Calculated properties

MgS (space group P63mc), +2% biaxial strain in the (0001) plane by PBEsol => out-of-plane strain ε_⊥ for the (0001) orientation -1.769 %
RuFe3Si4 (space group R3), (0001) in-plane biaxial strain of -1% by PBEsol => out-of-plane strain ε_⊥ for the (0001) orientation 0.648 %